Compound; Symmetry; Case; Theory; Remark; Result
low quartz (SiO2); -; pair made of Li at an interstitial site and N substituting for O, charge -1, spin 1/2, about C1 symmetry, nucleus: O with 2 Si at 1.61 to 1.63 Å, 3.29 Å from the atom with the most spin; r2SCAN on HSE06 geometries; this charge is never the stable one; "nuclear quadrupole coupling constant of ¹⁷O -5.37 MHz; spin-up minus spin-down electron count in the atom's Voronoi cell 0.028 electrons"
gas-phase protonolysis Sc(N(CH3)2)3 + HCOOH → Sc(N(CH3)2)2(HCOO) + HN(CH3)2; -; -; ωB97X-D3(BJ); -; "interatomic distance R(Sc-O) of the newly created bond in the first product 2.18 Å; MBO of the newly formed Sc–O bond in product 1 0.96; Hirshfeld charge of Sc in the first product 0.65 e; newly formed H–N bond distance in product 2 1.01 Å; H–N Mayer bond order in the second product (new bond) 0.98"
Ga2O3; C2/m; cleavage on the (111) plane, β-gallia-type structure, axes b < c < a, β = 104°, cut between atomic planes 1.16 Å apart, with O outermost on both sides; PBEsol on rescaled r2SCAN geometries; not checked against measurements; "unrelaxed work of separation (both surfaces combined) 3.78 J m-2; maximum traction under rigid separation (estimated at the r2SCAN peak-traction opening) 31.8 GPa"
ordered Ga0.75Al0.25P; P-43m; Pt at an interstitial site, alloy with ordered site occupancies; hybrid DFT (HSE06); "a lower state may be missing; spin-orbit coupling matters here, and is left out; less sure for a partly filled d or f shell; this method missed its lab check"; "transition level ε(0/+1) measured from the VBM 0.48 eV; transition level ε(0/+1) measured down from the CBM 1.80 eV"
amorphous GaZnO_x (Ga/Zn = 1/5); -; O atom (neighbours Ga at 2.03 Å (which has 5 O), Zn at 2.03 Å (4 O), Zn at 2.07 Å (4 O), Zn at 2.12 Å (4 O)), pristine, quenched model 6; LAK ΔSCF on r2SCAN geometries; "not checked against measurements; a learned potential made the glass"; O 1s BE shift vs. mean O BE of the defect-free film -0.02 eV
a-Si2N2O with coverages of 1.7 nm⁻² for NH2, 3.4 nm⁻² for OH and 3.4 nm⁻² for NH; -; etch step (*N)(*O)2Si(OH) + H2O(g) → (*N)(*O)Si(OH)2 + *OH (H2O breaking the Si-O back bond, with a neighbouring group of the surface as the proton's relay), Si site with initial Si-O bond lengths of 1.62, 1.63 and 1.63 Å and Si-N of 1.71 Å, cleavage of the 1.63 Å bond, 1.18 nm² surface cell; HSE06-D3(BJ)//r2SCAN+rVV10; "r2SCAN+rVV10 missed its lab check on barriers; a lower path may exist; its edge-sharing tetrahedra may be unusually reactive; one patch of a glass that a learned potential made; one site of one small amorphous model; the surface is metastable, as it has a lower form"; "energy barrier from the adsorbed reactants to the transition state 2.79 eV; ETS (relative to separated reactants) 1.86 eV; energy barrier for the reverse reaction 1.72 eV"
Al(C2H5)3 adsorbed on Al-terminated γ-TiAl(110) precovered with 3.7 N(CH3)2 per nm²; -; 1.37 nm² cell; RPBE//rev-vdW-DF2; "the same calculation in rev-vdW-DF2 missed its lab check on clean surfaces; it may split as it lands; an adsorbed state may be short-lived; it binds differently on the clean surface"; E_ads − E_ads(clean surface), positive if weaker 0.29 eV
bare Ge(001)-2×1 surface; -; "reaction P (second layer) + Ge (top layer) → P (top layer) + Ge (second layer) (direct exchange between the top two layers; the two bonded atoms swap places directly, with no adatom or vacancy to help), 2.56 nm² simulation cell"; HSE06-D3(BJ)//r2SCAN+rVV10; "not checked against measurements; its electronic state is in doubt; the reference surface relaxed to a lower form"; Ea 1.75 eV
Si3H8* → SiH3SiH2SiH2* + H* on Cl-precovered Ni/Si-terminated NiSi(111) (6.9 Cl/nm²); -; periodic surface cell of 1.16 square nanometres; RPBE//rev-vdW-DF2; it binds differently on the clean surface; transition-state energy relative to that on the clean surface, both referenced to the gas phase 0.67 eV
free-standing (112) slab of tetragonal (P42/nmc) HfO2 with 8 cation layers; -; +3% biaxially strained bare slab, indexed to a 3.6 × 3.6 × 5.2 Å cell; HSE06 on r2SCAN+rVV10 geometries; "not checked against measurements; it may have no barrier to the lower form; only metastable; the k-mesh can miss a band edge"; "average ionization potential of the two surfaces 6.62 eV; electron affinity E_vac − EC (avg. of both sides) 1.52 eV; calculated Eg (counting any surface states) 5.10 eV"
an extra Ni atom in hydrogenated amorphous carbon (a-C:H) with 36% H; -; charge +1, Fermi level at mid-gap, mean over cells' lowest sites; PBEsol on r2SCAN geometries; "not checked against measurements; the glass is a bond-switching model"; "E_sol vs. bulk Ni 2.01 eV; incorporation energy relative to an isolated Ni atom -3.45 eV"
F-decorated O vacancy near the interface of amorphous La2O3 on amorphous SiO2; -; at a depth of 2.4 Å in amorphous La2O3 from interface 1; hybrid DFT (HSE06); "one site in one model; the glass itself may hold the carrier; this method missed its lab check"; (+1/0) charge transition level above the VBM of amorphous La2O3 4.13 eV
a-WO3; -; reaction W-O + H2S → W-SH + H-O of one molecule with one W-O bond, product of attack on a representative 1.81 Å W–O bond, attacked W initially coordinated by 4 O, leaving O by 2 W at 124° to that bond; r2SCAN+rVV10; "a learned potential made the glass; its cells are open ones, with large voids; the attacked bond doesn't fully break"; "net Bader charge of the tungsten atom under attack 2.78 e; q_Bader(leaving O) -1.26 e; net Bader charge on the reacting molecule's S -0.33 e; partial charge (Bader) on the transferred H 0.68 e"
β-phase ZrF4(100); -; "ligand transfer F* + SiCl4 → Cl* + SiFCl3, which hands Cl to a top Zr atom (originally bonded to 6 F; already with 1 Cl in place of as many F), in-plane supercell area: 1.54 nm2"; transition-state theory on RPBE//r2SCAN+rVV10; r2SCAN+rVV10 missed its lab check on barriers; "base-10 logarithm of the forward rate per unoccupied site in s⁻¹, from the gas at 1 Torr, 150 °C -22.3; base-10 logarithm of the forward rate per unoccupied site in s⁻¹, from the gas at 1 Torr, 250 °C -18.0; base-10 logarithm of the forward rate per unoccupied site in s⁻¹, from the gas at 1 Torr, 350 °C -15.1"
reaction AlCpCl2* → AlCl2* + (Cp)* on Al/Cu-terminated θ-CuAl2(101); -; -; rev-vdW-DF2; -; "dTS(Al-C), breaking bond 2.79 Å; magnitude of the imaginary frequency at the transition state in the rigid-slab approximation 73 cm^-1; net Bader charge of the adsorbate at the transition state -0.43 e; zero-point energy correction to the forward activation energy -0.02 eV"
pristine Ir(111) slab; -; band of the symmetric Co-C stretch of CH bonded to two C and Co (one mode per cell) at the reacting site after the step CoCp(CO)2 → Co(C5H5)(CO)* + CO*, slab model with a cell area of 1.0 nm²; r2SCAN+rVV10; "not checked against measurements; the product may have lower forms"; infrared intensity I⊥ (per cell, field perpendicular to the surface plane) 1.1 km/mol